Calculated properties

Crystal & System & Functional & Remark & Relative energy (polar Pca2_1 film = 0) [meV per formula unit] \\
\hline
m-phase Hf$_{0.5}$Zr$_{0.5}$O$_{2}$ (P21/c) with a germanium content of 6.25% of all cations & epitaxially strained to the (111) plane of the polar phase at 0% biaxial strain, in its own lowest-energy orientation, single Hf$_{15}$Zr$_{15}$Ge$_{2}$O$_{64}$ SQS & HSE06 on r²SCAN+rVV10 geometries & not checked against measurements; the monoclinic phase is strongly distorted & -10.4 \\
magnesium-doped ZrO$_{2}$, antipolar orthorhombic phase (Pbca), 3.12% of cation sites doped, 1.56% of oxygen sites vacant as compensation & epitaxially strained to the (111) plane of the polar phase at -1% biaxial strain, in its own lowest-energy orientation, single Zr$_{31}$MgO$_{63}$ SQS & GGA-PBEsol & not checked against measurements & -11.2 \\
Sc-doped, O-deficient tetragonal Hf$_{0.5}$Zr$_{0.5}$O$_{2}$ (P42/nmc) with Sc on 6.25% of cation sites and compensating vacancies on 1.56% of O sites & epitaxially strained to the (111) plane of the polar phase at +3% biaxial strain, in its own lowest-energy orientation, single Hf$_{15}$Zr$_{15}$Sc$_{2}$O$_{63}$ SQS & r²SCAN+rVV10 & this method missed its lab check; the tetragonal cell is distorted, and is tetragonal only on average & 0.5 \\
Ge-doped antipolar orthorhombic Pbca ZrO$_{2}$ with 6.25% of the cation sites occupied by Ge & epitaxially strained to the (111) plane of the polar phase at -1% biaxial strain, in its own lowest-energy orientation, single Zr$_{30}$Ge$_{2}$O$_{64}$ SQS & LDA & not checked against measurements & -2.3 \\